Simulation summary

hcp Ti, dilute Ge impurity / r2SCAN / heat of solution of germanium on the titanium sublattice -1.42 eV / solution energy of Ge on the Ti site at saturation 0.59 eV / misfit volume of substitutional germanium on the titanium sublattice -5.1 Å3
Ti₈C₂N₃ (space group C2/m, #12), dilute Ge impurity / r2SCAN / heat of solution of germanium on the titanium sublattice 2.46 eV / solution energy of Ge on the Ti site at saturation 4.05 eV / misfit volume of substitutional germanium on the titanium sublattice 1.5 Å3